First-principles data

Ni5SnSiP3 [Cmc21]
functional: r2SCAN meta-GGA
density ρ: 6.77 g/cm³
decomposition energy (negative if stable): 42 meV/atom
E_coh: 4.54 eV per atom
density of states at the Fermi energy: 0.33 per eV per atom

monoclinic AuTaCl7 [C2], nonmagnetic calculation
functional: r2SCAN+D4
density ρ: 4.02 g/cm³

hexagonal NaLaSb2 [P63/mmc]
functional: r2SCAN+rVV10
density ρ: 5.14 g/cm³
E_coh: 3.59 eV per atom
density of states at the Fermi energy: 0.119 per eV per atom

trigonal Mn3W2O12 [P-3]
functional: DFT (PBE)
density ρ: 5.72 g/cm³
decomposition energy (negative if stable): 140 meV/atom
E_coh: 5.65 eV per atom

hexagonal AlBO3 [P6322]
functional: r2SCAN meta-GGA
density ρ: 3.53 g/cm³
decomposition energy (negative if stable): 102 meV/atom
E_coh: 6.52 eV per atom

triclinic Li4Cr2TcO7 [P-1]
functional: r2SCAN+rVV10
density ρ: 4.71 g/cm³
decomposition energy (negative if stable): 33 meV/atom
E_coh: 5.15 eV per atom

URh3B2 [P6/mmm]
functional: r2SCAN meta-GGA
density ρ: 11.93 g/cm³
decomposition energy (negative if stable): 6 meV/atom
E_coh: 6.32 eV per atom
density of states at the Fermi energy: 0.38 per eV per atom

orthorhombic Fe2NiPd [Pmmm]
functional: r2SCAN meta-GGA
density ρ: 9.21 g/cm³
E_coh: 4.61 eV per atom
density of states at the Fermi energy: 0.587 per eV per atom